Simulation summary

H$_3$O⁺-assisted hydrolysis of Ge(OH)$_3$–OGe(OH)$_3$ (a cluster mimicking GeO$_2$) at the Ge–O bond in water, no further explicit waters, etchant at 1 mol/L, associative path
functional: ωB97M-V/C-PCM//B3LYP-D4
remark: this method missed its lab check; with so few waters the barrier may be far off
Gibbs energy barrier at 25 °C (largest rise from the reactants or any minimum reached first): 47.4 kJ/mol
log10 of the Eyring rate per bond in s⁻¹ (25 °C, 1 mol/L of etchant): 4.5

hydroxylated α-cristobalite SiO$_2$(101) (single silanols, 4.9 OH/nm²), band of the bend of OH bonded to Si (one mode per cell) at the reacting site after the step O-H* + Hf(OEt)4 → O-Hf(OEt)3* + EtOH, 1.6 nm² cell
functional: DFT (PBEsol)
remark: such values missed their lab check in r2SCAN+rVV10; the product may have lower forms
harmonic wavenumber: 1118 cm-1

the reaction 5 TiF4(g) + 112/9 SiCl4(g) + 16 H2(g) → Ti5Si3(s) + 80/9 SiCl2F2(g) + 5/9 SiF4(g) + 32 HCl(g)
functional: ωB97M-V with measured sublimation enthalpies and rev-vdW-DF2's formation energy of the solid
remark: this method missed its lab check
reaction enthalpy at 298 K: 16.53 eV

SiO$_2$/Si$_{0.5}$Ge$_{0.5}$(001) strained to Si, Si dangling bond (backed by two Si and one Ge, a centre of the Pb family) with added F near the interface, 0.9 Å into the Si0.5Ge0.5 from interface 1
functional: HISS
remark: one site in one model; one charge is only metastable; a lower structure may be missing; the passivant doesn't stay bonded at the defect; the defect moves or rebonds away from this site; its rebonding leaves an atom further out short of a bond; its depth differs with its charge; the same calculation in HSE06 missed its lab check
transition level above valence band of Si0.5Ge0.5 (0/-2): 1.98 eV
transition level above valence band of Si0.5Ge0.5 (-1/-2): 1.33 eV